Simulation summary

cubic C in Fd3̄m, Mo on a lattice site (Mo(C)), 1×10^20 uncharged defects per cm³, each with 2 unpaired electrons by PBEsol (partly with r2SCAN force constants) + T-matrix and Boltzmann transport (remark: the same calculation in r2SCAN missed its lab check; leaves out scattering by the defect's spin or reorientation; from a small supercell, whose images affect the defect strongly) → ⟨τph-def⁻¹⟩ at 4 THz 23 ns⁻¹, ⟨τph-def⁻¹⟩ at 6 THz 140 ns⁻¹, ⟨τph-def⁻¹⟩ at 8 THz 40 ns⁻¹, ⟨τph-def⁻¹⟩ at 12 THz 73 ns⁻¹, ⟨τph-def⁻¹⟩ at 16 THz 170 ns⁻¹, ⟨τph-def⁻¹⟩ at 24 THz 120 ns⁻¹
4H-SiC in P63mc, Ba on Si's site, 4H polytype, quasi-cubic (k) Si site, charge -2, no free-carrier scattering, 1e20 defects/cm³ by HSE06 (partly with r2SCAN force constants) + T-matrix and Boltzmann transport (remark: the same calculation in r2SCAN missed its lab check on dopants that give free carriers; the defect's scattering is probably a little low; from a small supercell, whose images affect the defect strongly) → ⟨τph-def⁻¹⟩ at 2 THz 6.6 ns⁻¹, ⟨τph-def⁻¹⟩ at 3 THz 920 ns⁻¹, ⟨τph-def⁻¹⟩ at 4 THz 110 ns⁻¹, ⟨τph-def⁻¹⟩ at 6 THz 63 ns⁻¹, ⟨τph-def⁻¹⟩ at 8 THz 140 ns⁻¹, ⟨τph-def⁻¹⟩ at 12 THz 130 ns⁻¹
rhombohedral GaInZnO₄ in R3m, Er on the Ga site (Er(Ga)), ordered cell, neutral defect density 1e20 cm⁻³ by r2SCAN + T-matrix and Boltzmann transport (remark: this method missed its lab check; the real, disordered material conducts heat much less well) → ⟨τph-def⁻¹⟩ at 0.5 THz 0.016 ns⁻¹, ⟨τph-def⁻¹⟩ at 1 THz 0.32 ns⁻¹, ⟨τph-def⁻¹⟩ at 1.5 THz 2.7 ns⁻¹, ⟨τph-def⁻¹⟩ at 2 THz 23 ns⁻¹, ⟨τph-def⁻¹⟩ at 3 THz 57 ns⁻¹, ⟨τph-def⁻¹⟩ at 4 THz 32 ns⁻¹
α-Al2O3 in R-3c, Ge on Al's site, charge +1, no free-carrier scattering, 1e20 defects/cm³ by HSE06 (partly with r2SCAN force constants) + T-matrix and Boltzmann transport (remark: the same calculation in r2SCAN missed its lab check on dopants that give free carriers; the defect's scattering is probably a little low) → ⟨τph-def⁻¹⟩ at 2 THz 0.24 ns⁻¹, ⟨τph-def⁻¹⟩ at 3 THz 1.5 ns⁻¹, ⟨τph-def⁻¹⟩ at 4 THz 7.2 ns⁻¹, ⟨τph-def⁻¹⟩ at 6 THz 110 ns⁻¹, ⟨τph-def⁻¹⟩ at 8 THz 88 ns⁻¹, ⟨τph-def⁻¹⟩ at 12 THz 68 ns⁻¹